{"compound": "amorphous TiO2 with 4.1 OH per nm²", "system": "reaction O-H* + HfCp(OMe)3 → O-Hf(C5H5)(OMe)2* + MeOH (HfCp(OMe)3 = (cyclopentadienyl)trimethoxohafnium), 1.46 nm² cell", "method": "r²SCAN+rVV10", "remark": "this method missed its lab check on barriers; one patch of a glass that a learned potential made", "activation barrier (from the adsorbed state) [eV]": 0.39, "transition-state energy (relative to the separated reactants) [eV]": -2.01}
{"compound": "H-covered Si(001)-2×1, with one Ge atom just under the site", "system": "reaction GeH4(g) + H* → GeH3* + H2(g) (exchange with a surface group; the molecule's Ge atom gives one of its own H atoms to the leaving group, and takes the surface's) at a surface Si atom, 2.36 nm² cell", "method": "ωB97M-V//r²SCAN+rVV10", "remark": "not checked against measurements; a lower path may exist", "activation barrier (from the adsorbed state) [eV]": 2.26, "transition-state energy (relative to the separated reactants) [eV]": 1.99, "reverse barrier (from the adsorbed products) [eV]": 2.32, "overall barrier (largest rise from any state to a later one, desorption included) [eV]": 2.26}
{"compound": "a-SiO2 surface covered with fluorine at 4.1 atoms/nm²", "system": "reaction F* + SiMe3(NMe2) → NMe2* + SiMe3F (SiMe3(NMe2) = (dimethylamino)trimethylsilane), A = 1.45 nm² per cell", "method": "rev-vdW-DF2//r²SCAN+rVV10", "remark": "r2SCAN+rVV10 missed its lab check on barriers; one patch of a glass that a learned potential made; the slab has a lower form", "activation barrier (from the adsorbed state) [eV]": 1.13, "transition-state energy (relative to the separated reactants) [eV]": 0.55}
{"compound": "amorphous Si3N4 surface with 4.3 NH2 nm⁻² and 4.3 NH nm⁻²", "system": "reaction N-H* + AlHMe2 → N-AlHMe* + CH4 (AlHMe2 = hydridodimethylaluminium), A = 1.16 nm² per cell", "method": "r²SCAN+rVV10", "remark": "this method missed its lab check on barriers; a higher saddle may lie on the way; its edge-sharing tetrahedra may be unusually reactive; one patch of a glass that a learned potential made; the slab has a lower form", "activation barrier (from the adsorbed state) [eV]": 1.18, "transition-state energy (relative to the separated reactants) [eV]": -0.70}
{"compound": "H-terminated Si(001)-(2×1)", "system": "reaction GeH4(g) + H* → GeH3* + H2(g) (exchange with a surface group; the molecule's Ge atom gives one of its own H atoms to the leaving group, and takes the surface's) at a surface Si atom, A = 2.36 nm² per surface cell", "method": "ωB97M-V//r²SCAN+rVV10", "remark": "not checked against measurements", "activation barrier (from the adsorbed state) [eV]": 2.27, "transition-state energy (relative to the separated reactants) [eV]": 2.00, "reverse barrier (from the adsorbed products) [eV]": 2.29, "overall barrier (largest rise from any state to a later one, desorption included) [eV]": 2.27}
{"compound": "otherwise H-covered 4H-SiC(0001) with bilayer steps", "system": "reaction GeH4(g) → GeH3* + H* (dissociative adsorption; GeH3 goes to the C atom and H to the Si atom) at an atom of a step's edge and a top atom bonded to it (bare C and bare Si), 2.62 nm² cell", "method": "RPBE//r²SCAN+rVV10", "remark": "r2SCAN+rVV10 missed its lab check on barriers", "activation barrier (from the adsorbed state) [eV]": 0.39, "transition-state energy (relative to the separated reactants) [eV]": 0.36, "reverse barrier [eV]": 1.96}
{"compound": "bare Cu(111)", "system": "reaction SiMe2(tBu)(NMe2) → C8H20NSi* + H* (by C-H scission; SiMe2(tBu)(NMe2) = (tert-butyl)(dimethylamino)dimethylsilane), 0.88 nm² cell", "method": "r²SCAN+rVV10", "remark": "this method missed its lab check on barriers", "activation barrier (from the adsorbed state) [eV]": 0.91, "transition-state energy (relative to the separated reactants) [eV]": 0.02}
{"compound": "otherwise H-saturated Ge(110)", "system": "reaction SiH3* → SiH* + H2(g) (elimination from an adsorbed fragment; the group's H leaves with one of its own H atoms) at two bonded surface atoms (Ge-SiH3 and Ge-H), A = 1.36 nm² per surface cell", "method": "ωB97M-V//r²SCAN+rVV10 with a CCSD(T) cluster correction", "remark": "not checked against measurements; the saddle covers only part of the step", "activation barrier [eV]": 2.34, "reverse barrier (from the adsorbed products) [eV]": 0.18}
{"compound": "clean (110)-oriented GaAs surface", "system": "reaction P (adatom) + As (top layer) → P (top layer) + As (adatom) (an adatom's exchange into the top layer), A = 1.35 nm² per surface cell", "method": "rev-vdW-DF2//r²SCAN+rVV10", "remark": "not checked against measurements; a lower path may exist", "activation barrier [eV]": 0.57, "reverse barrier [eV]": 0.79}
{"compound": "bare Mo(110) surface", "system": "reaction Mo(C6H6)2 → C12H11Mo* + H* (by C-H scission) at a full inhibitor layer of (dimethylamino)trimethylsilane (bound by SiMe3(NMe2) → SiC5H14N* + ½ H2; 2.0 per nm²), A = 1.54 nm² per cell", "method": "optB88-vdW//r²SCAN+rVV10", "remark": "not checked against measurements; an unconfirmed saddle; the inhibitors move aside, over an unknown barrier", "activation barrier (from the adsorbed state) [eV]": 1.30}
{"compound": "bare Ru(0001) surface", "system": "reaction OctSH → C8H17S* + H* (by C-H scission; OctSH = 1-octanethiol), A = 1.57 nm² per cell", "method": "r²SCAN+rVV10", "remark": "this method missed its lab check on barriers; crowded by its periodic images", "activation barrier (from the adsorbed state) [eV]": 0.70}
{"compound": "bare Rh(111) surface", "system": "reaction MoF6 → MoF5* + F* (dissociative adsorption), A = 0.99 nm² per surface cell", "method": "RPBE//r²SCAN+rVV10", "remark": "r2SCAN+rVV10 missed its lab check on barriers; its electronic state is in doubt; r2SCAN+rVV10's magnetism here may be an artefact", "activation barrier (from the adsorbed state) [eV]": 1.14, "transition-state energy (relative to the separated reactants) [eV]": 1.18, "reverse barrier [eV]": 0.08, "overall barrier (largest rise from any state to a later one) [eV]": 1.18}